DFT results

CH2 on ruthenium(0001) with a chd precoverage of 1.9 per nm², 1.59 nm² cell, chd: 1,3-cyclohexadiene by RPBE//rev-vdW-DF2 (remark: the same calculation in rev-vdW-DF2 missed its lab check on clean surfaces; the clean surface's cell may differ in width) -> change in adsorption energy from the clean surface (positive if weaker) 0.21 eV